Computed values

Compound & Case & Theory & Distance from Fe to O (the nearest O) [Å] & Distance from Fe to O (the 2nd nearest O) [Å] & Distance from Fe to O (the 3rd nearest O) [Å] & Distance from Fe to Ga (the nearest Ga) [Å] \\
\hline
monoclinic Ga2O3 & interstitial Fe atom, net charge: +1, number of unpaired electrons: 3 & HSE06 hybrid DFT & 1.82 & 2.00 & 2.02 & 2.35 \\